Task: estimate the HISS + one-dimensional multiphonon theory with HSE06 coupling result for Sc on Al's site next to a vacancy of Al in wurtzite AlN [P63mc] (net spin 3 μB at charge 0 and 2 μB at charge -1) (remark: the spin is unsure; the carrier changes its orbital on the way; from an extrapolated curve; other routes probably dominate; depends on where the coupling is taken; such values missed their lab check badly, and real capture can be far faster).
Answer: direct multiphonon hole capture cross-section at room temperature, charge state -1 4.1e-18 cm²

Task: estimate the r²SCAN + one-dimensional multiphonon theory with HSE06 coupling result for a pair made of a boron substitutional and interstitial silicon in Si (spin magnetic moments of 1 and 0 μB in charge states 0 and -1, respectively) (remark: one charge is never the lowest (negative U); from an extrapolated curve; other routes probably dominate; such values missed their lab check badly, and real capture can be far faster).
Answer: direct multiphonon hole capture cross-section at room temperature, charge state -1 1.2e-16 cm²

Q: What does DD-r²SCAN + one-dimensional multiphonon theory with HSE06 coupling give for a pair made of an aluminum-on-zinc substitution and a lithium-on-zinc substitution in InGaZnO4 [P2/m, No. 10] (cation-ordered structure, total magnetic moment 1 μB for q = +1 and 0 μB for q = 0) (remark: from an extrapolated curve; other routes probably dominate; such values missed their lab check badly, and real capture can be far faster)?
A: The direct multiphonon hole capture cross-section at room temperature, charge state 0 is 4.6e-17 cm².

Q: What does DD-r²SCAN + one-dimensional multiphonon theory with HSE06 coupling give for a pair made of a magnesium-on-hafnium substitution and a vacant oxygen site in baddeleyite-type HfO2 (O sublattice position coordinated by 3 Hf atoms, mean separation 2.08 Å, total spin magnetization 1 μB (charge state +1), 0 μB (charge state 0)) (remark: one charge is never the lowest (negative U); the host also self-traps holes; from an extrapolated curve; near or past the s-wave limit, so it only shows fast capture; such values missed their lab check badly, and real capture can be far faster)?
A: The direct multiphonon hole capture cross-section at room temperature, charge state 0 is 5.6e-14 cm².

Task: estimate the HISS + one-dimensional multiphonon theory with HSE06 coupling result for a copper-on-germanium substitution in argutite (GeO2) (spin magnetic moments of 3 and 2 μB in charge states 0 and -1, respectively) (remark: the carrier changes its orbital on the way; from an extrapolated curve; near or past the s-wave limit, so it only shows fast capture; such values missed their lab check badly, and real capture can be far faster).
Answer: direct multiphonon hole capture cross-section at room temperature, charge state -1 9.3e-13 cm²

Task: estimate the HISS + one-dimensional multiphonon theory with HSE06 coupling result for a lithium-on-aluminum substitution in α-Al2O3 (spin magnetic moments of 0 and 1 μB in charge states 0 and -1, respectively) (remark: one vibration describes it poorly; other routes probably dominate; such values missed their lab check badly, and real capture can be far faster).
Answer: direct multiphonon hole capture cross-section at room temperature, charge state -1 1.8e-24 cm²

Task: estimate the HISS + one-dimensional multiphonon theory with HSE06 coupling result for a cobalt-on-tin substitution in rutile SnO2 (spin magnetic moments of 2 and 1 μB in charge states +1 and 0, respectively) (remark: the spin is unsure; a lower electronic state was found; other routes probably dominate; such values missed their lab check badly, and real capture can be far faster).
Answer: direct multiphonon hole capture cross-section at room temperature, charge state 0 1.3e-17 cm²

Task: estimate the r²SCAN + one-dimensional multiphonon theory with HSE06 coupling result for O on N's site next to a vacancy of N in wurtzite GaN [P63mc] (net spin 0 μB at charge +2 and 1 μB at charge +1, in a metastable form at charge +2) (remark: the pair isn't bound at some charges; other routes probably dominate; such values missed their lab check badly, and real capture can be far faster).
Answer: direct multiphonon hole capture cross-section at room temperature, charge state +1 1e-22 cm²

Q: What does DD-r²SCAN + one-dimensional multiphonon theory with HSE06 coupling give for a pair made of a fluorine-on-oxygen substitution and a vacant indium site in bixbyite In2O3 (In sublattice position coordinated by 6 O atoms, mean separation 2.19 Å, total spin magnetization 1 μB (charge state +1), 0 μB (charge state 0)) (remark: one charge is never the lowest (negative U); the host also self-traps holes; from an extrapolated curve; such values missed their lab check badly, and real capture can be far faster)?
A: The direct multiphonon hole capture cross-section at room temperature, charge state 0 is 1.3e-16 cm².

Q: What does r²SCAN + one-dimensional multiphonon theory with HSE06 coupling give for a pair made of a magnesium-on-silicon substitution and interstitial carbon in 4H-SiC (quasi-cubic Si site, spin moment 0 μB in charge state 0 and 1 μB in charge state -1) (remark: other routes probably dominate; such values missed their lab check badly, and real capture can be far faster)?
A: The direct multiphonon hole capture cross-section at room temperature, charge state -1 is 3.6e-19 cm².

Task: estimate the DD-r²SCAN + one-dimensional multiphonon theory with HSE06 coupling result for Au on Ti's site in rutile TiO2 [P42/mnm] (net spin 1 μB at charge -2 and 0 μB at charge -3, in a metastable form at charge -2) (remark: depends on the cell's size; a lower state was found; such values missed their lab check badly, and real capture can be far faster).
Answer: electron capture cross-section σn at room temperature via direct multiphonon emission, defect charge q = -2 before capture 5.9e-16 cm²

Task: estimate the HISS + one-dimensional multiphonon theory with HSE06 coupling result for a selenium-on-oxygen substitution in β-Ga2O3 (O sublattice position coordinated by 3 Ga atoms, mean separation 1.91 Å, total spin magnetization 0 μB (charge state +2), 1 μB (charge state +1)) (remark: a lower electronic state was found; one charge is never the lowest (negative U); one vibration describes it poorly; from an extrapolated curve; other routes probably dominate; such values missed their lab check badly, and real capture can be far faster).
Answer: electron capture cross-section σn at room temperature via direct multiphonon emission, defect charge q = +2 before capture 5.8e-15 cm²

Task: estimate the DD-r²SCAN + one-dimensional multiphonon theory with HSE06 coupling result for a pair made of a silver-on-zinc substitution and a vacant oxygen site in ZnO (spin magnetic moments of 1 and 0 μB in charge states 0 and -1, respectively) (remark: one charge is never the lowest (negative U); near or past the s-wave limit, so it only shows fast capture; such values missed their lab check badly, and real capture can be far faster).
Answer: electron capture cross-section σn at room temperature via direct multiphonon emission, defect charge q = 0 before capture 8.3e-14 cm²

Q: What does DD-r²SCAN + one-dimensional multiphonon theory with HSE06 coupling give for a pair made of a selenium-on-arsenic substitution and an interstitial hydrogen atom in GaAs (M_tot = 0 μ_B at q = +2, M_tot = 1 μ_B at q = +1, metastable state at q = +1) (remark: one charge is never the lowest (negative U); the pair isn't bound at some charges; such values missed their lab check badly, and real capture can be far faster)?
A: The direct multiphonon hole capture cross-section at room temperature, charge state +1 is 1.7e-19 cm².

Task: estimate the HISS + one-dimensional multiphonon theory with HSE06 coupling result for a pair made of a sulfur-on-oxygen substitution and a zirconium-on-silicon substitution in alpha-quartz SiO2 [P3221, No. 154] (M_tot = 0 μ_B at q = +2, M_tot = 1 μ_B at q = +1, metastable state at q = +1) (remark: it has rearranged away from the named sites; a lower electronic state was found; the carrier changes its orbital on the way; one vibration describes it poorly; from an extrapolated curve; other routes probably dominate; such values missed their lab check badly, and real capture can be far faster).
Answer: electron capture cross-section σn at room temperature via direct multiphonon emission, defect charge q = +2 before capture 5.2e-21 cm²

Q: What does HSE06 + one-dimensional multiphonon theory give for an antimony-on-lanthanum substitution in hexagonal La2O3 [P-3m1, No. 164] (M_tot = 1 μ_B at q = -1, M_tot = 0 μ_B at q = -2, metastable state at q = -1) (remark: one charge is never the lowest (negative U); depends on where the coupling is taken; such values missed their lab check badly, and real capture can be far faster)?
A: The electron capture cross-section σn at room temperature via direct multiphonon emission, defect charge q = -1 before capture is 3.5e-18 cm², the electron capture cross-section σn at 150 K via direct multiphonon emission, defect charge q = -1 before capture is 1.9e-19 cm², the electron capture cross-section σn at 450 K via direct multiphonon emission, defect charge q = -1 before capture is 2e-17 cm², the electron capture coefficient Cn at room temperature by direct multiphonon capture, initial charge state -1 is 4e-11 cm³/s and the apparent activation energy for thermally activated electron capture, from σn(T) near 300 K, capture at charge -1 is 0.12 eV.

Task: estimate the DD-r²SCAN + one-dimensional multiphonon theory with HSE06 coupling result for a palladium-on-zirconium substitution in baddeleyite (ZrO2) (M_tot = 1 μ_B at q = -1, M_tot = 0 μ_B at q = -2, metastable state at q = -1) (remark: the carrier changes its orbital on the way; the host also self-traps holes; from an extrapolated curve; other routes probably dominate; such values missed their lab check badly, and real capture can be far faster).
Answer: direct multiphonon hole capture cross-section at room temperature, charge state -2 1.1e-18 cm²

Q: What does r²SCAN + one-dimensional multiphonon theory with HSE06 coupling give for Ta on Hf's site next to interstitial H in HfZrO4 [Pc] (net spin 0 μB at charge 0 and 1 μB at charge -1, in a metastable form at charge -1) (remark: from an extrapolated curve; such values missed their lab check badly, and real capture can be far faster)?
A: The electron capture cross-section σn at room temperature via direct multiphonon emission, defect charge q = 0 before capture is 1.3e-15 cm².

Task: estimate the HSE06 + one-dimensional multiphonon theory result for a vacant silicon site in ZrSiO4 [I41/amd, No. 141] (spin magnetic moments of 1 and 0 μB in charge states -3 and -4, respectively) (remark: one charge is never the lowest (negative U); the carrier changes its orbital on the way; from an extrapolated curve; other routes probably dominate; such values missed their lab check badly, and real capture can be far faster).
Answer: direct multiphonon hole capture cross-section at room temperature, charge state -4 6.9e-18 cm², direct multiphonon hole capture cross-section at 150 K, charge state -4 3.7e-18 cm², direct multiphonon hole capture cross-section at 450 K, charge state -4 1.5e-17 cm², direct multiphonon rate coefficient for hole capture at room temperature into the defect with initial charge q = -4 4.2e-11 cm³/s and Ea of the hole-capture cross-section σp(T) around 300 K (initial charge state q = -4) 0.04 eV

Q: What does HSE06 + one-dimensional multiphonon theory give for B on N's site in h-BN [P63/mmc] (net spin 1 μB at charge -1 and 0 μB at charge -2) (remark: one vibration describes it poorly; the repulsion is overstated; such values missed their lab check badly, and real capture can be far faster)?
A: The electron capture cross-section σn at room temperature via direct multiphonon emission, defect charge q = -1 before capture is 1.8e-19 cm², the electron capture cross-section σn at 150 K via direct multiphonon emission, defect charge q = -1 before capture is 8e-21 cm², the electron capture cross-section σn at 450 K via direct multiphonon emission, defect charge q = -1 before capture is 7.6e-19 cm², the electron capture coefficient Cn at room temperature by direct multiphonon capture, initial charge state -1 is 1.9e-12 cm³/s and the apparent activation energy for thermally activated electron capture, from σn(T) near 300 K, capture at charge -1 is 0.10 eV.

Q: What does DD-r²SCAN + one-dimensional multiphonon theory with HSE06 coupling give for interstitial O next to interstitial O in beta-Si3N4 [P63/m] (net spin 0 μB at charge 0 and 1 μB at charge -1, in a metastable form at charge 0) (remark: from an extrapolated curve; such values missed their lab check badly, and real capture can be far faster)?
A: The direct multiphonon hole capture cross-section at room temperature, charge state -1 is 1.3e-15 cm².

Task: estimate the HSE06 + one-dimensional multiphonon theory result for a carbon-on-sulfur substitution in 2H-MoS2 (spin magnetic moments of 0 and 1 μB in charge states 0 and -1, respectively) (remark: other routes probably dominate; such values missed their lab check badly, and real capture can be far faster).
Answer: electron capture cross-section σn at room temperature via direct multiphonon emission, defect charge q = 0 before capture 3.9e-18 cm², electron capture cross-section σn at 150 K via direct multiphonon emission, defect charge q = 0 before capture 7.3e-19 cm², electron capture cross-section σn at 450 K via direct multiphonon emission, defect charge q = 0 before capture 7.8e-18 cm², electron capture coefficient Cn at room temperature by direct multiphonon capture, initial charge state 0 3.4e-11 cm³/s, apparent activation energy for thermally activated electron capture, from σn(T) near 300 K, capture at charge 0 0.05 eV and direct multiphonon hole capture cross-section at room temperature, charge state -1 2.2e-18 cm²

Task: estimate the HSE06 + one-dimensional multiphonon theory result for an interstitial hydrogen atom in cubic Y2O3 (spin magnetic moments of 0 and 1 μB in charge states +1 and 0, respectively) (remark: one charge is never the lowest (negative U); from an extrapolated curve; near or past the s-wave limit, so it only shows fast capture; such values missed their lab check badly, and real capture can be far faster).
Answer: electron capture cross-section σn at room temperature via direct multiphonon emission, defect charge q = +1 before capture 2.9e-14 cm², electron capture cross-section σn at 450 K via direct multiphonon emission, defect charge q = +1 before capture 4.2e-14 cm², electron capture coefficient Cn at room temperature by direct multiphonon capture, initial charge state +1 4.7e-07 cm³/s and apparent activation energy for thermally activated electron capture, from σn(T) near 300 K, capture at charge +1 0.03 eV

Q: What does r²SCAN + one-dimensional multiphonon theory with HSE06 coupling give for a nitrogen-on-oxygen substitution in MgO (spin magnetic moments of 1 and 0 μB in charge states 0 and -1, respectively) (remark: the carrier changes its orbital on the way; from an extrapolated curve; other routes probably dominate; such values missed their lab check badly, and real capture can be far faster)?
A: The direct multiphonon hole capture cross-section at room temperature, charge state -1 is 1.4e-14 cm².